* corundum (aluminum oxide), scandium–vacancy pair moving on the aluminum sublattice, path: the lowest for long-range travel, charge -3: r²SCAN (remark: a rival form or path lies close; not checked against measurements) minimum eigenvalue of ΔP_ij = P_ij(saddle) − ⟨P_ij(ground state)⟩, averaged over orientations, P being the elastic dipole tensor (positive for expansion) -0.6 eV, ΔP_2 (ΔP_1 ≤ ΔP_2 ≤ ΔP_3), principal values of the saddle-point elastic dipole minus the orientation-averaged ground-state dipole, positive = expansive 9.3 eV, ΔP_max, largest principal elastic dipole of the transition state after subtracting the orientation-averaged ground-state dipole (positive for dilatation of the crystal) 14.5 eV
* amorphous oxide with a metal composition of In:Ga:Zn = 2:3:1, O atom (bonded to 2 Ga and 1 Zn at 1.83 to 1.98 Å), pristine structure from quench run 2: LAK on r2SCAN geometries (remark: such values missed their lab check; a learned potential made the glass) ¹⁷O quadrupole coupling constant (C_Q) 4.91 MHz
* Si substituting for Ti at the asymmetric 82° grain boundary (-1 3 -2)/(-1 0 1) in C54 TiSi2, lowest arrangement found, 4.97 antisite atoms per nm², with a the shortest axis and c the longest: GGA-PBEsol (remark: not checked against measurements) mean segregation energy E_seg per antisite atom referenced to a substitutional site in bulk TiSi2 (negative = favorable) -1.55 eV
* extra Cd atom in OSG (SiCOH) in which one quarter of the bridges are CH2, ensemble mean over amorphous models, lowest-energy site in each: r²SCAN (remark: not checked against measurements; the glass is a bond-switching model) (2+/1+) level relative to the valence band maximum 0.99 eV, (1+/0) level relative to the valence band maximum 1.40 eV
* IGZO (P2/m, no. 10), cobalt atom occupying a gallium lattice site, ordered cation arrangement, most stable geometry at each charge q: DD-r2SCAN (remark: not checked against measurements) trace of the relaxation volume tensor for q = -1, E_F at the VBM 2.2 Å^3, V_rel (q = -1, E_F = CBM) -1.5 Å^3
* bare monoclinic HfO2(001), Cl atom (bonded to Hf of the surface) of reacted MoO2Cl2 (split into ClMoO2 (on Hf and O) and Cl (on Hf)), coverage 0.95 per nm²: HSE06 ΔSCF on r2SCAN+rVV10 geometries (remark: its lab check passed, but had no case like this; the surface is metastable, as it has a lower form; other products may be lower) Cl 2p3/2 BE (vs. E_vac of the adsorbate-free surface, one-point calibration to experiment) 203.53 eV
* isolated system of one neutral argon atom and one neutral ruthenium atom, lowest state found, a positive value means Ru is the positive end of the dipole: scalar-relativistic r2SCAN dipole moment μ at an interatomic distance of 3.25 Å -0.74 D
* reaction Rh(EtCp)* + O* → Rh* + cyclo[C(CH2CH3)(O)CHCHCHCH]* on Rh(111): harmonic transition-state theory on r2SCAN+rVV10//rev-vdW-DF2 (remark: the same calculation in rev-vdW-DF2 missed its lab check on barriers; the saddle is only one stage's, and another may be higher; a much lower path may exist; DFT didn't follow the whole path; the slab's lower magnetic state isn't used) log10 of the forward rate constant in site⁻¹ s⁻¹ at 200 °C and unit coverages -7.9, log10 of the forward rate constant in site⁻¹ s⁻¹ at 300 °C and unit coverages -4.5, log10 of the forward rate constant in site⁻¹ s⁻¹ at 400 °C and unit coverages -2.0, log₁₀(k_−1/s⁻¹), reverse step, per site with θ = 1 for each reacting adsorbate, T = 300 °C 7.6
* bare (0001) face of ruthenium, reaction RuO4 → RuO3* + O* at a full inhibitor layer of butyl(dimethylamino)dimethylsilane (bound by SiMe2(nBu)(NMe2) → SiC8H20N* + ½ H2; 1.9 per nm²), less one molecule per cell,, 1.57 nm² slab cell, gas phase at 10 Pa: transition-state theory on r2SCAN+rVV10 (remark: not checked against measurements; an unconfirmed saddle; with estimated vibrations) log10(r_net / s⁻¹) per site at 150 °C, competing reactions neglected 4.3, log10(r_net / s⁻¹) per site at 250 °C, competing reactions neglected 4.3, log10(r_net / s⁻¹) per site at 350 °C, competing reactions neglected 4.2
* bare (110) face of molybdenum, bis(cyclopentadienyl)dihydridomolybdenum adsorbed on a full inhibitor layer of butanethiol (bound by BuSH → C4H9S* + ½ H2; 5.9 per nm²), in-plane cell area 1.54 nm²: optB88-vdW//r2SCAN+rVV10 (remark: not checked against measurements) molecular E_ads, negative for exothermic adsorption -0.53 eV
* ordered Hf0.5Zr0.5O2 (Pc, no. 7), carbon–aluminum complex (C(O)–Al(Zr)), atomically ordered alloy, global-minimum geometry for each charge state q: HSE (remark: the supercell may bias an open shell's anisotropy; not checked against measurements) (+3/0) charge transition level above the VBM at -1.5% hydrostatic volume change 3.397 eV, (+3/0) charge transition level above the VBM at +1.5% hydrostatic volume change 3.397 eV, defect level E(+3/0) − E_v, (001) biaxial strain of -2% 3.318 eV, defect level E(+3/0) − E_v, (001) biaxial strain of +2% 3.496 eV, (+3/0) charge transition level above the VBM at -1% strain under uniaxial stress along [100] 3.359 eV, (+3/0) charge transition level above the VBM at +1% strain under uniaxial stress along [100] 3.427 eV
* an adlayer of atomic C on Ni/Si-terminated NiSi(010) (axes b < a < c), 1.16 nm² cell: r2SCAN+rVV10//rev-vdW-DF2 (remark: not checked against measurements; the surface itself rearranges) average formation energy per adsorbate with respect to CH4 and H2 gases, 8.7 adsorbates/nm² 2.42 eV, average formation energy per adsorbate with respect to CH4 and H2 gases, 10.4 adsorbates/nm² 2.52 eV, average formation energy per adsorbate with respect to CH4 and H2 gases, 11.3 adsorbates/nm² 2.59 eV
* Si(nPr)(OMe)3 adsorbed on α-cristobalite SiO2(101) with 2.4 OSiMe3 and 2.4 OH per nm², not dissociated, surface concentration 0.61E14 cm-2: rev-vdW-DF2//r2SCAN+rVV10 (remark: not checked against measurements; distant slab atoms move, so it may depend on the cell's size; one of several forms of this termination) ΔE_ads (negative means binding) -0.64 eV
* a-SiOCN containing 11 at.% H (Si40O40N18C10H14 cell), reaction Si-O + NH3 → Si-NH2 + H-O of one molecule with one Si-O bond, site selected as typical, Si–O distance 1.62 Å, first shell of 3 O and 1 N for the attacked Si and 2 Si for the leaving O, Si–O–Si = 120°: rev-vdW-DF2 on r2SCAN+rVV10 geometries (remark: not checked against measurements; the glass is a bond-switching model) encounter complex energy relative to the infinitely separated molecule and glass -0.61 eV
* beta-Ga2O3 (C2/m), Mg on Ga's site next to interstitial H, charge 0, at a 6-fold site of Ga, C1 symmetry, local vibrational mode: the highest of 2, mainly a stretch of O-H: r²SCAN (remark: rough, as the stretch pulls hard on its neighbours) H→D isotope shift of the defect's harmonic vibrational frequency -941.9 cm-1, harmonic H/D frequency ratio with the defect's H replaced by D 1.374, ¹⁶O → ¹⁸O isotope shift of the harmonic frequency for an O atom 0.98 Å from the defect H atom -11.1 cm-1
* gas-phase reaction MoO2Br2 + SiH3NHSiH3 → MoO(N(SiH3)2)(OH)Br2, second reactant: a molecular model of an imide bridge; surface modeled: silicon nitride: PBE0-D3(BJ)//ωB97X-D3(BJ) (remark: not checked against measurements) reaction enthalpy ΔH_r (298 K) 1.0 kJ/mol
* nitrogen incorporated in place of oxygen in an amorphous oxide of In, Ga and Zn in the atomic ratio 3:1:1, in place of an O atom that was bonded to two Zn (2.00, 2.06 Å) and two In (2.12, 2.21 Å): HSE (remark: a learned potential made the glass; not checked against measurements, and a related check on crystals missed; a single hole may be bound too weakly; one site in one model) effective correlation energy U_eff -0.26 eV
* the gas-phase dissociation Ru(EtCp)(CO)2 → Ru(EtCp)(CO) + CO: B2GP-PLYP-D3(BJ)//ωB97X-D3(BJ) (remark: not checked against measurements) BDE at 0 K 2.49 eV
* Cu(111) (clean surface), ordered monolayer of the amine C8H19N (R-NH2 → RNH2*, R = octyl), 2-molecule cell, 5.21 molecules/nm²: optB88-vdW on rev-vdW-DF2 geometries (remark: this kind of calculation missed its lab check; such changes were mostly too negative; noisy by about 0.05 eV; not every molecule is bonded to the surface) work-function modification Δϕ due to the coating -1.92 eV
* beta-silicon nitride (P63/m, no. 176), vacancy–carbon complex (V(N)–C(Si)), charge -2, spin 1/2, on the N site with 3 Si at a mean 1.74 Å, about C1 symmetry, nucleus: C with 2 N at 1.45 to 1.47 Å and 1 Si at 1.97 Å, part of the defect and with the most spin: HSE A_iso(¹³C) 200 MHz, dipolar ¹³C hyperfine coupling constant T (A∥ = a_iso + 2T) 73.5 MHz, Voronoi atomic spin population ρ 0.696 electrons, site-projected net spin of s character (PAW sphere) 0.040 electrons, spin-up minus spin-down p occupation in the atom's PAW sphere 0.388 electrons
* polarite (Pd2PbBi), at the r2SCAN equilibrium geometry, lattice constants ordered b < a < c: HSE Sharvin conductance per unit area through the (001) plane 0.309 ×10¹⁵ S/m², Sharvin conductance per unit area through the (100) plane 0.363 ×10¹⁵ S/m², Sharvin conductance per unit area through the (010) plane 0.383 ×10¹⁵ S/m², Sharvin conductance per unit area through the (110) plane 0.399 ×10¹⁵ S/m², Sharvin conductance per unit area through the (101) plane 0.362 ×10¹⁵ S/m², Sharvin conductance per unit area through the (011) plane 0.359 ×10¹⁵ S/m²
* an O vacancy with 2 N in place of 2 O beside it near the interface of amorphous Al2O3 on amorphous InGaZnO4, 0.6 Å into the amorphous Al2O3 from interface 1: r²SCAN (remark: one site in one model; a nearby site is lower; a lower state of another sort isn't counted; the defect moves or rebonds away from this site; includes a wider rearrangement of the stack; the same calculation in HSE06 missed its lab check) thermodynamic transition level ε(+4/+1) relative to the valence band maximum of amorphous InGaZnO4 0.85 eV, thermodynamic transition level ε(+4/0) relative to the valence band maximum of amorphous InGaZnO4 0.88 eV
* Ti3AlC(001)/monoclinic HfO2(001)/Ti3AlC(001), O atom (bonded to 3 Hf at 2.04 to 2.21 Å; 3.1 Å from the defect's centre; 4.3 Å into the monoclinic HfO2(001) from the electrode's outer plane) at Al on Hf's site (2.8 Å into the monoclinic HfO2(001) from the electrode's outer plane) in a stack: PBEsol ΔSCF on r2SCAN geometries (remark: atoms' shifts narrowly missed their lab check; one small model of the interface; the stack's own moments are left out; the oxide's binding energies are probably too high) BE(O 1s) from the Fermi level after calibration against a single measured line 531.35 eV
* clean 2×1-reconstructed Si(001) surface, band of the bend of SiH bonded to three Si (2 modes per cell) at the reacting site after the step H2O(g) → OH* + H* (at the two atoms of one dimer (bare Si and bare Si)), 2.4 nm² per periodic cell: r2SCAN+rVV10 (remark: not checked against measurements; this method's intensities are noisy on Si and Ge, and weak ones by twofold or more; the product may have lower forms) infrared intensity I_⊥ (per cell, field perpendicular to the surface plane) 0.5 km/mol
* an isolated pair of neutral Zr and Sb atoms, lowest electronic state found, the interaction energy over the bare nuclei's repulsion: scalar-relativistic r2SCAN (remark: not checked against measurements; r2SCAN's free Zr atom has a configuration that isn't the lowest in CCSD(T)) screening function at an interatomic distance of 1.8 Å 0.000546, screening function at an interatomic distance of 2 Å 0.000148, screening function at an interatomic distance of 2.2 Å -8.43e-05, screening function at an interatomic distance of 2.4 Å -0.000188
* a-HfO2/a-InGaZnO4 stack, Ga atom (bonded to 3 O at 1.80 to 1.82 Å and 1 F at 1.88 Å; bonded to the added F; 3.3 Å into the amorphous InGaZnO4 from the interface) at an O vacancy with added F (charge +1; 2.6 Å into the amorphous InGaZnO4 from the interface) in a stack: HSE06 ΔSCF (remark: atoms' shifts narrowly missed their lab check; one small model of the interface; includes a wider rearrangement of the stack) Ga 2p core-electron binding energy shift (ΔCEBE), zeroed at the interior average of the amorphous InGaZnO4 film without the defect 0.78 eV
* the gas-phase ion-pair formation e⁻ + TiF3(OH) → TiF3⁺ + OH⁻ + e⁻: B2GP-PLYP-D3(BJ)//ωB97X-D3(BJ) (remark: not checked against measurements) 0 K thermochemical threshold energy 12.21 eV
* clean Ge(001)-2×1, strained by −3.0% in its plane, reaction GeH4(g) → GeH3* + H* (dissociative adsorption) at the two atoms of one dimer (bare Ge and bare Ge), 2.41 nm² cell: HSE06-D3(BJ)//r2SCAN+rVV10 (remark: not checked against measurements) adsorption energy before reaction (negative if bound) -0.45 eV, energy of the product relative to the separated reactants -1.73 eV
* an adatom of H on free-standing monolayer MoS2 (2H) under 2% biaxial tension: r2SCAN+rVV10 (remark: the carrier is lower when delocalised; such values missed their lab check) (0/1-) level relative to the valence band maximum 1.63 eV, (0/1-) level's depth below the conduction band minimum -0.33 eV, vacuum-aligned ε(0/-1) -4.39 eV
* Pca2₁ HfO2 with Ce on 12.5% of cation sites, the dopants filling neighbouring cation planes one after another along b, mechanically free, Hf28Ce4O64 cell, lowest of the unconstrained pathways found for reversing the polarization of 32 formula units: GGA-PBEsol (remark: not checked against measurements) barrier height for polarization switching 49.5 meV per formula unit
* tetragonal (P42/nmc) Hf0.5Zr0.5O2 with Y on 6.25% of the cation sites, Ge on 3.12% of the cation sites and compensating vacancies on 1.56% of the O sites, stress-free, one quasi-random Zr15Hf14Y2GeO63 cell: LDA (remark: not checked against measurements) min(a_pc, b_pc, c_pc) 5.037 Å, pseudocubic lattice parameter b_pc, with a_pc ≤ b_pc ≤ c_pc 5.038 Å, pseudocubic long-axis length 5.084 Å
* OSG (SiCOH) with a Si-CH2-Si to Si-O-Si ratio of 1:3 (Si32C16O48H32 cell), reaction Si-O + H2 → Si-H + H-O of one molecule with one Si-O bond, one 1.63 Å bond in a 127° Si–O–Si bridge, selected for low TS energy, attack at the Si center bearing 3 O and 1 C, leaving O shared by 2 Si, evaluated with the still intact molecule next to the bond: r2SCAN+rVV10 (remark: the glass is a bond-switching model) Si···O separation of the attacked centre and the leaving atom 1.63 Å, distance between the attacked Si and the attacking H of the molecule 4.03 Å, H(attacking)–H(transferred) distance 0.75 Å, distance of the transferred hydrogen atom from the leaving oxygen atom 3.41 Å